DFT results

[EV93] HfSnPtS₆ (space group P312), freestanding sheet, 4 monolayers (remark: doubtful: the cell may not be fully relaxed): calculated bandgap energy = 1.74 eV
[DFT-PBEsol] Zn₅SSe₃Te (space group R3m), (112̄0)-oriented surface, slab thickness = 8.0 Å: specific surface energy = 0.35 J/m^2